Calculated properties

compound, symmetry, system, theory, Na-C bond length (2 nearest C atoms) [Å], Na–C stretching force constant for the 2 nearest C neighbors [eV/Å²], interatomic distance r(Na–C) to the 3rd through 4th closest C atoms [Å], Na–C bond-stretching force constant k (3rd–4th closest C atoms) [eV/Å²], d(Na–C) for the 5th nearest C atom [Å], spring constant along the line from sodium to the 5th closest carbon atom [eV/Å²]
carbon, Fd-3m, "interstitial Na, in the q = -1 charge state", DFT-r2SCAN, 1.74, 27.7, 1.82, 20.2, 1.85, 21.8